DFT results

Q: What does ωB97X-D3(BJ) give for the gas-phase oxidative addition Ru(CO)4 + HBr → RuHBr(CO)4?
A: The Hirshfeld atomic charge q(Ru) in the product is 0.23 e.

Q: What does ωB97X-D3(BJ) give for the formation of Ru(NH$_{2}$NH)(OH)F$_{4}$ from RuOF$_{4}$ and N$_{2}$H$_{4}$ via gas-phase addition (remark: spin-contaminated)?
A: The Hirshfeld atomic charge q(Ru) in the product is 0.85 e.